r²SCAN+rVV10 run on wurtzite GaN alloyed with La at 8.33% of the cation sites, zero external stress, random alloy modelled by one Ga44La4N48 SQS (remark: not checked against measurements) finished: static permittivity perpendicular to c (at fixed strain) = 11.13, static permittivity along c (at fixed strain) = 12.43
r2SCAN meta-GGA run on wurtzite AlN with In on 25% of the cation sites, with the dopants confined to every second basal plane, stress-free, Al36In12N48 cell finished: static permittivity perpendicular to c (at fixed strain) = 8.86, static permittivity along c (at fixed strain) = 9.78
HSE06 hybrid DFT run on wurtzite-structure AlN containing 4.17 at.% lithium and 8.33 at.% hafnium relative to total cations, zero external stress, random alloy modelled by one Al42Hf4Li2N48 SQS finished: static permittivity perpendicular to c (at fixed strain) = 8.28, static permittivity along c (at fixed strain) = 10.48
DFT (PBEsol) run on wurtzite AlN alloyed with Y at 16.7% of the cation sites, (0001) film, +1% biaxial strain, one Al40Y8N48 SQS (remark: not checked against measurements) finished: static permittivity perpendicular to c (at fixed strain) = 9.82, static permittivity along c (at fixed strain) = 12.50
DFT (PBEsol) run on wurtzite AlN with Nd on 8.33% of the cation sites, stress-free, one quasi-random Al44Nd4N48 cell finished: static permittivity perpendicular to c (at fixed strain) = 9.45, static permittivity along c (at fixed strain) = 11.34
r2SCAN meta-GGA run on wurtzite AlN with Lu on 16.7% of the cation sites, (0001) film at -3% biaxial strain, one quasi-random Al40Lu8N48 cell (remark: not checked against measurements) finished: static permittivity perpendicular to c (at fixed strain) = 8.32, static permittivity along c (at fixed strain) = 9.86
DFT (PBEsol) run on wurtzite GaN with Sc on 41.7% of the cation sites, with the dopants confined to every second basal plane, stress-free, Ga28Sc20N48 cell (remark: not checked against measurements) finished: static permittivity perpendicular to c (at fixed strain) = 11.96, static permittivity along c (at fixed strain) = 13.61
HSE06 hybrid DFT run on wurtzite-structure AlN containing 25 at.% magnesium and 8.33 at.% tungsten relative to total cations, zero external stress, random alloy modelled by one Al32Mg12W4N48 SQS finished: static permittivity perpendicular to c (at fixed strain) = 9.26, static permittivity along c (at fixed strain) = 11.38
DFT (PBEsol) run on wurtzite-structure Al0.75Sc0.25N containing 4.17 at.% zinc and 4.17 at.% hafnium relative to total cations, zero external stress, random alloy modelled by one Al32Sc12Hf2Zn2N48 SQS finished: static permittivity perpendicular to c (at fixed strain) = 9.98, static permittivity along c (at fixed strain) = 13.65
DFT-LDA run on hexagonal wurtzite ZnO having Na on 4.17% of its cation sites and compensating vacancies on 2.08% of its O sites, zero external stress, random alloy modelled by one Zn46Na2O47 SQS (remark: not checked against measurements) finished: static permittivity perpendicular to c (at fixed strain) = 9.23, static permittivity along c (at fixed strain) = 10.08
r²SCAN+rVV10 run on wurtzite ZnO alloyed with Sr at 4.17% of the cation sites, zero external stress, random alloy modelled by one Zn46Sr2O48 SQS (remark: not checked against measurements) finished: static permittivity perpendicular to c (at fixed strain) = 8.77, static permittivity along c (at fixed strain) = 9.65
HSE06 hybrid DFT run on wurtzite-structure GaN containing 12.5 at.% strontium and 12.5 at.% tin relative to total cations, zero external stress, random alloy modelled by one Ga36Sr6Sn6N48 SQS (remark: not checked against measurements) finished: static permittivity perpendicular to c (at fixed strain) = 10.86, static permittivity along c (at fixed strain) = 11.95
HSE06 hybrid DFT run on hexagonal wurtzite Al0.67Sc0.33N having Ca on 12.5% of its cation sites and compensating vacancies on 4.17% of its N sites, zero external stress, random alloy modelled by one Al26Sc16Ca6N46 SQS finished: static permittivity perpendicular to c (at fixed strain) = 10.02, static permittivity along c (at fixed strain) = 16.03
r²SCAN+rVV10 run on wurtzite-structure Al0.75Sc0.25N containing 2.08 at.% calcium and 2.08 at.% zirconium relative to total cations, zero external stress, random alloy modelled by one Al34Sc12ZrCaN48 SQS finished: static permittivity perpendicular to c (at fixed strain) = 9.34, static permittivity along c (at fixed strain) = 12.41
DFT (PBEsol) run on wurtzite Al0.67Sc0.33N alloyed with B at 8.33% of the cation sites, (0001) film, 0% biaxial strain, one Al28Sc16B4N48 SQS (remark: not checked against measurements) finished: static permittivity perpendicular to c (at fixed strain) = 10.72, static permittivity along c (at fixed strain) = 18.37
DFT-LDA run on wurtzite-structure ZnO containing 16.7 at.% lithium and 16.7 at.% yttrium relative to total cations, zero external stress, random alloy modelled by one Zn32Li8Y8O48 SQS (remark: not checked against measurements) finished: static permittivity perpendicular to c (at fixed strain) = 10.30, static permittivity along c (at fixed strain) = 12.88
DFT-LDA run on wurtzite GaN with Mg on 12.5% of the cation sites and compensating vacancies on 4.17% of the N sites, stress-free, one quasi-random Ga42Mg6N46 cell (remark: not checked against measurements; the gap is narrow, which makes responses unsure) finished: static permittivity perpendicular to c (at fixed strain) = 10.49, static permittivity along c (at fixed strain) = 11.56
DFT-LDA run on wurtzite AlN alloyed with La at 16.7% of the cation sites, (0001) film, +3% biaxial strain, one Al40La8N48 SQS (remark: not checked against measurements) finished: static permittivity perpendicular to c (at fixed strain) = 12.34, static permittivity along c (at fixed strain) = 14.38
r2SCAN meta-GGA run on wurtzite-structure GaN containing 16.7 at.% calcium and 16.7 at.% titanium relative to total cations, (0001) film, -2% biaxial strain, one Ga32Ca8Ti8N48 SQS (remark: not checked against measurements) finished: static permittivity perpendicular to c (at fixed strain) = 11.31, static permittivity along c (at fixed strain) = 13.43
DFT-LDA run on wurtzite-structure AlN containing 4.17 at.% magnesium and 4.17 at.% germanium relative to total cations, zero external stress, random alloy modelled by one Al44Mg2Ge2N48 SQS finished: static permittivity perpendicular to c (at fixed strain) = 8.15, static permittivity along c (at fixed strain) = 9.61
r²SCAN+rVV10 run on hexagonal wurtzite AlN having Zn on 18.8% of its cation sites and compensating vacancies on 6.25% of its N sites, zero external stress, random alloy modelled by one Al39Zn9N45 SQS finished: static permittivity perpendicular to c (at fixed strain) = 7.97, static permittivity along c (at fixed strain) = 9.74
DFT (PBEsol) run on wurtzite ZnO with Na on 4.17% of the cation sites and Ga on 4.17% of the cation sites, stress-free, one quasi-random Zn44Na2Ga2O48 cell (remark: not checked against measurements) finished: static permittivity perpendicular to c (at fixed strain) = 9.79, static permittivity along c (at fixed strain) = 10.68
DFT-LDA run on wurtzite GaN alloyed with B at 4.17% of the cation sites, (0001) film, 0% biaxial strain, one Ga46B2N48 SQS (remark: not checked against measurements) finished: static permittivity perpendicular to c (at fixed strain) = 9.79, static permittivity along c (at fixed strain) = 10.76
HSE06 hybrid DFT run on wurtzite AlN with Li on 12.5% of the cation sites and P on 12.5% of the cation sites, stress-free, one quasi-random Al36Li6P6N48 cell finished: static permittivity perpendicular to c (at fixed strain) = 9.29, static permittivity along c (at fixed strain) = 11.11